Calculated properties

Ti4CoNi3Si4 (Pm) by MACE-MPA-0 (machine-learned potential) -> formation energy -0.85 eV/atom
PbGe9 (R3m) by SCAN -> density of states within about 0.2 eV of the Fermi level 0.080 states/eV per atom
Li2TaNbO6 (R3), (0001)-plane biaxial strain: +1% by HSE06@PBE -> calculated smallest direct gap 5.472 eV
LaLuAl2O6 (I-42m), under an applied pressure of 3 GPa by HSE06@PBE -> calculated smallest direct gap 5.646 eV